DFT-LDA predicts that ordered AlSe0.5S0.5 [P-3m1, #164] has an atomic volume of 22 A^3/atom.

HSE06@PBE gives LaYO3 [P3m1, #156] (-3.6% biaxial strain in the (0001) plane) a calculated direct gap Eg,dir of 6.214 eV.

DFT (r2SCAN) gives Rb2AgMn3F12 [R-3m] a maximum local spin moment of 3.780 Bohr magnetons.

DFT (PBEsol) gives SrTi2ZrO6 [P4/mmm] a formation energy of -2.9 eV atom⁻¹.

DFT (PBEsol) predicts that MgTe3 [P-421m] has a second-order elastic constant C11 of 67.75 GPa, a second-order elastic constant C12 of 37.70 GPa, a second-order elastic constant C13 of 11.45 GPa, a second-order elastic constant C33 of 25.88 GPa and a second-order elastic constant C44 of -0.07 GPa.

MACE-MPA-0 (machine-learned potential) predicts that AgInFe2Te4 [I-42m, #121] (-0.75% biaxial strain in the (001) plane) has an atomic volume of 31 A^3/atom.

r2SCAN+rVV10 predicts that AlP3N4 [P-6m2] has a density of states within about 0.2 eV of the Fermi energy of 0.257 states/eV per atom.

In the lab, unstrained Zn2InGaO5 ((1,2)-type, P63/mmc) shows a = 3.292, c = 22.52 Å. DFT (PBE) predicts that Zn2InGaO5 [P6_3/mmc, #194] (+3% biaxial strain in the (0001) plane) has a unit-cell edge length a of 3.451 Å, a lattice parameter c of 22.10 Å, a density ρ of 5.759 g/cc, an average nearest-neighbour interatomic distance of 2.006 Å, a shortest Zn–neighbor distance in the first coordination shell of 1.984 Å and a longest Zn–X distance (X = first-shell neighbor) of 2.064 Å.